* Co(0001) deposited on MgTiO3(0001): r2SCAN+rVV10 equilibrium interfacial distance d0 2.28 Å
* AlAs0.6875P0.3125/Al0.0625Ga0.9375As on GaAs(001): HSE06 + spin-orbit coupling barrier height for electrons going from the first layer to the second layer 0.0942 eV, barrier height for holes going from the first layer to the second layer -0.650 eV, calculated band gap Eg of the first layer 1.93 eV, calculated band gap Eg of the second layer 1.37 eV
* alpha-tungsten monoboride [I41/amd, #141]: r2SCAN meta-GGA Wad on MgO(001) (r2SCAN) 1.33 J/m2
* cubic MgAl2O4(110)/cubic InP(110) junction: r2SCAN+rVV10 work of separation per unit area 1.11 J/m2, shortest interatomic distance across the interface 2.16 Å, potential step due to the interface dipole -0.390 eV
* cubic ZrO2(111)/rhombohedral InSe(0001) junction: r2SCAN+rVV10 work of separation per unit area 0.261 J/m2, shortest interatomic distance across the interface 3.23 Å, potential step due to the interface dipole 0.00739 eV
* Zr5Si3 on ZnS(001): r2SCAN with HSE06 band edges (remark: this method failed a lab check: a barrier's change between two contacts on one III–V crystal; this method failed a lab check: a barrier's change between two nitrides or other such compounds on Si or Ge) Schottky barrier height for electrons 1.19 eV, Schottky barrier height for holes 2.17 eV
* P-6m2 WN(10-12) on P-4m2 CdZnTe2(001) [zincblende (100)], fit 3: r2SCAN+rVV10 shortest interatomic distance across the interface 2.56 Å, potential step due to the interface dipole 0.261 eV
* cubic DyH2(111)/hexagonal GaN(0001)A junction: r2SCAN+rVV10 (remark: this method failed a lab check: work of separation) work of separation per unit area 2.76 J/m2